First-principles data

compound & symmetry & functional & bulk modulus [GPa] \\
\hline
CaNb2Ir2 & I4/mmm & PBEsol & 160 \\